Simulation summary

Q: What does HSE06 hybrid DFT give for a neutral vacant Ac site (Va(Ac)) in tetragonal AcOCl in P4/nmm, No. 129 (24-atom cell, from the pure elements) (remark: doubtful: it includes the strain energy of another functional's geometry)?
A: The formation energy is 14.27 eV.

Task: estimate the DFT-LDA result for the (11-20) surface of ScAuGa in P63/mmc (8.8 Å film).
Answer: density of states within about 0.2 eV of the Fermi level 0.703 states/eV per atom

Task: estimate the r2SCAN meta-GGA result for tetragonal scandium titanium silicide (ScTiSi) in P4/nmm, No. 129.
Answer: density of states within about 0.4 eV of the Fermi level 0.811 states/eV per atom

Q: What does HSE06 hybrid DFT give for the (11-20) surface of Pt2Te in P63/mmc (7.8 Å film)?
A: The calculated band gap is 0.00 eV.